At the LAK + Landauer transport level, O at the (11-22)[1-100] symmetric tilt grain boundary in hcp Ru (interstitial, 4.23 solute atoms per nm²) (remark: the same calculation in r2SCAN missed its lab check on pure metals' clean boundaries; may not be converged) shows an excess specific resistance relative to the clean boundary of 0.23 fΩ m², an areal resistance of 0.624 fΩ m², a mean reflection coefficient for electrons of 51.2 % and a Landauer conductance per unit cross-sectional area of 0.8207 ×10¹⁵ S/m². At the r²SCAN + Landauer transport level, P at the Σ9 (221)[1-10] symmetric tilt boundary in face-centred cubic Cu (substituting for Cu, 1.3 solute atoms per nm²) (remark: this method missed its lab check on pure metals' clean boundaries; may not be converged) shows an excess specific resistance relative to the clean boundary of 0.078 fΩ m², an areal resistance of 0.328 fΩ m², a mean reflection coefficient for electrons of 27.2 % and a Landauer conductance per unit cross-sectional area of 0.8298 ×10¹⁵ S/m². At the PBEsol + spin-orbit coupling + Landauer transport level, titanium at a coherent Σ3 (111)[1-10] twin boundary in face-centered cubic iridium (substituting for Ir, 1.3 solute atoms per nm²) (remark: the same calculation in r2SCAN missed its lab check on pure metals' clean boundaries; may not be converged) shows an excess specific resistance relative to the clean boundary of 0.088 fΩ m², an areal resistance of 0.225 fΩ m², a mean reflection coefficient for electrons of 29.0 % and a Landauer conductance per unit cross-sectional area of 1.287 ×10¹⁵ S/m². At the PBEsol + Landauer transport level, B at the Σ9 (114)[1-10] symmetric tilt grain boundary in bcc Mo (interstitial, 4.75 solute atoms per nm²) (remark: the same calculation in r2SCAN missed its lab check on pure metals' clean boundaries) shows an excess specific resistance relative to the clean boundary of 0.17 fΩ m², an areal resistance of 1.01 fΩ m², a mean reflection coefficient for electrons of 56.2 % and a Landauer conductance per unit cross-sectional area of 0.5555 ×10¹⁵ S/m². At the r²SCAN + Landauer transport level, Mn at the Σ11 (113)[1-10] STGB in fcc Rh (substituting for Rh, 8.35 solute atoms per nm²) (remark: this method missed its lab check on pure metals' clean boundaries; what a magnetic solute adds depends strongly on the functional; may not be converged) shows an excess specific resistance relative to the clean boundary of 0.318 fΩ m², an areal resistance of 0.512 fΩ m², a mean reflection coefficient for electrons of 54.7 % and a Landauer conductance per unit cross-sectional area of 1.067 ×10¹⁵ S/m². At the PBEsol + Landauer transport level, interstitial boron at the Σ3 (112)[1-10] symmetric tilt grain boundary in NiAl with the CsCl structure (2.49 solute atoms per nm²) (remark: the same calculation in r2SCAN missed its lab check on pure metals' clean boundaries; may not be converged) shows an excess specific resistance relative to the clean boundary of 0.162 fΩ m², an areal resistance of 0.442 fΩ m², a mean reflection coefficient for electrons of 31.7 % and a Landauer conductance per unit cross-sectional area of 0.7171 ×10¹⁵ S/m². According to LAK + Landauer transport, the S-substituted Σ5 (310)[001] STGB (Ru site) of CsCl-type RuAl (3.55 solute atoms per nm²) (remark: the same calculation in r2SCAN missed its lab check on pure metals' clean boundaries; the solute changed the boundary's structure; may not be converged) has an excess specific resistance relative to the clean boundary of 0.020 fΩ m², an areal resistance of 2.58 fΩ m², a mean reflection coefficient for electrons of 77.1 % and a Landauer conductance per unit cross-sectional area of 0.2982 ×10¹⁵ S/m². At the r²SCAN + Landauer transport level, Al-site Ir at a CsCl-type IrAl asymmetrical GB (Σ75, (3 -4 0)/(2 -11 10), 52.2°) (lowest arrangement found, 2.98 antisite atoms per nm²) (remark: this method missed its lab check on pure metals' clean boundaries; includes any change in the boundary's own structure; may not be converged) shows an excess specific resistance relative to the clean boundary of -1.21 fΩ m². At the r²SCAN + Landauer transport level, Ru on the Si site at the (110) twin boundary in MnP-type NiSi (2.94 solute atoms per nm²) (remark: this method missed its lab check on pure metals' clean boundaries; may not be converged) shows an excess specific resistance relative to the clean boundary of 0.62 fΩ m², an areal resistance of 1.79 fΩ m², a mean reflection coefficient for electrons of 52.0 % and a Landauer conductance per unit cross-sectional area of 0.2905 ×10¹⁵ S/m². At the LAK + Landauer transport level, S substituting for Co at the Σ9 (221)[1-10] symmetric tilt grain boundary in fluorite CoSi2 (0.79 solute atoms per nm²) (remark: the same calculation in r2SCAN missed its lab check on pure metals' clean boundaries; the solute hardly binds there; the solute's site lies off the boundary plane; may not be converged) shows an excess specific resistance relative to the clean boundary of 0.070 fΩ m², an areal resistance of 2.13 fΩ m², a mean reflection coefficient for electrons of 63.2 % and a Landauer conductance per unit cross-sectional area of 0.2969 ×10¹⁵ S/m².